Simulation summary

According to DD-PBE0 on HSE06 geometries, a N_{i} center in bixbyite In2O3 (charge 0, spin 1/2, about C1 symmetry, nucleus: In with 6 O at 2.07 to 2.30 Å, 2.99 Å from the atom with the most spin) (remark: the isotropic part lacks core polarization) has an isotropic ¹¹⁵In hyperfine coupling a of -47.8 MHz and an axial ¹¹⁵In hyperfine coupling b (A∥ = a + 2b) of 0.95 MHz.